We ran HSE06 on RhC6N6H3 [P-31m, #162] (-2.4% biaxial strain in the (0001) plane) and found that its calculated smallest direct gap is 7.131 eV, its directional harmonic mean hole mass ⟨1/mh*⟩⁻¹ is 2.627 m_0, its E(ε) − E(0) is 1.015 meV atom⁻¹ and its average in-plane normal stress (+ tensile, − compressive) is -0.491 GPa.

We ran sX-LDA on BiAs2InSe2Te4 [Pm, #6] and found that its calculated smallest direct gap is 0.372 eV.

When SnCdSSe [P2/m, #10] (on the lattice of SnGeSSe) is calculated with HSE06, the calculated smallest direct gap is 0.598 eV.

When K3NaNb4O12 [Im-3m, #229] is calculated with HSE06, the calculated smallest direct gap is 2.873 eV.

We ran HSE06 on MnGeO2 [Cmc21, #36] and found that its calculated smallest direct gap is 2.872 eV and its maximum local spin moment is 4.473 μ_B.

When InAl5As5Sb [Cm, #8] is calculated with AM05, the calculated smallest direct gap is 1.083 eV.

We ran HISS+SOC on C6H12N2Te4Sn [C2/c, #15] and found that its calculated smallest direct gap is 2.365 eV and its directional harmonic mean hole mass ⟨1/mh*⟩⁻¹ is 1.065 m_0.

We ran N12 on C6N12O16 [P21/c, #14] (at 2 GPa) and found that its calculated smallest direct gap is 2.660 eV.

We ran evGW@r²SCAN on Mg5BeNiS8 [Immm, #71] and found that its calculated smallest direct gap is 2.608 eV.

When CdZn4Se3Te2 [Cm, #8] is calculated with r2SCAN, the calculated smallest direct gap is 1.250 eV.

When Tl2HfBr5I [I4mm, #107] is calculated with M11, the calculated smallest direct gap is 8.679 eV and the median energy of optical transitions is 12.50 eV.

We ran r2SCAN on C8H8I4 [P21/c, #14] (+3% uniaxial strain along [010]) and found that its calculated smallest direct gap is 2.755 eV.

We ran GW (G0W0@PBE) on cubic barium titanate and found that its calculated smallest direct gap is 3.152 eV. In experiments on it, the band gap is 3.41 eV (thermal gap from high-temperature equilibrium conductivity (above 600 C), conductivity minimum vs PO2).

When Pb2MgSnS4 [R-3m] is calculated with HSE06, the calculated smallest direct gap is 0.801 eV.

We ran LDA on As2SO2 [C2, #5] (+3% biaxial strain in the (001) plane) and found that its calculated smallest direct gap is 2.756 eV.

We ran PBE0-1/3 on Mg2Cd4Se2S3Te [Cm] (+5.4% shear strain between [100] and [010]) and found that its calculated smallest direct gap is 2.974 eV.

When Cd5STe4 [Imm2, #44] is calculated with GW (G0W0@r²SCAN), the calculated smallest direct gap is 1.573 eV.

We ran DSH on indium germanate [C2/m, #12] (at 9 GPa) and found that its calculated smallest direct gap is 5.676 eV. As measured, In2Ge2O7 (C2/m) at ambient pressure has a band gap of 4.43 eV.

We ran DD-r²SCANH on Ba2MgSeO6 [Fm-3m, #225] and found that its calculated smallest direct gap is 3.409 eV and its median energy of optical transitions is 12.22 eV.

When AgSeO2F [P21/m, #11] (on the lattice of NaSeO2F) is calculated with M06-SX, the calculated smallest direct gap is 4.503 eV.

We ran HSE06@PBE on GaAl5P4Sb2 [Cm, #8] (on the lattice of GaAl5P4As2) and found that its calculated smallest direct gap is 1.275 eV.

When AuGaOS [P21/c, #14] is calculated with HSE06, the calculated smallest direct gap is 3.150 eV and the median energy of optical transitions is 6.899 eV.

When SrHfP2O8 [P-3, #147] is calculated with HSE12, the calculated smallest direct gap is 6.667 eV and the median energy of optical transitions is 13.37 eV.

When Sn3Pb3STe5 [Cm, #8] (-2.4% biaxial strain in the (001) plane) is calculated with N12, the calculated smallest direct gap is 0.599 eV.